Crystal & Case & Functional & Remark & Shortest bond length W-W [Å] & Longest bond length W-W [Å] & Bond length W-Ga (to the adsorbate) [Å] \\
\hline
clean (110) surface of tungsten & surface W atom (bonded to 10 W, and to Ga of the adsorbate; level with the adsorbate-free surface's top heavy atom) beside intact adsorbed GaMe3, 0.88 nm⁻² coverage & r²SCAN+rVV10 & at best metastable, as a reacted form is lower & 2.65 & 3.27 & 2.73 \\